First-principles data

Cu₂As₂ClF₉ [No. 1], pair arrangement: intermediate by HSE06+D3(BJ) (remark: not the ground state; doubtful) → calculated largest Eg near the Fermi energy 3.473 eV
La₄Zn₃Ga [No. 166] by DFT (PBEsol) → density of states within about 0.2 eV of the Fermi energy 1.010 states/eV per atom, arithmetic mean of the Voigt and Reuss shear moduli 27.30 GPa, Hill Young's modulus EH 70.06 GPa, C11 98.60 GPa, C12 35.39 GPa, C13 27.72 GPa
rock-salt lead polonide(001) surface, film 16.4 angstroms in thickness by rVV10 → CBM depth below vacuum 4.2 eV
La₂PbI₂ [No. 12] by MACE-MPA-0+D3(BJ) (machine-learned potential) → V/N 39 A^3/atom